Calculated properties

When ordered In0.5Al1.5O3 (R3) is calculated with DFT (r2SCAN) (remark: without LO-TO splitting), the highest zone-center phonon is 726 cm-1.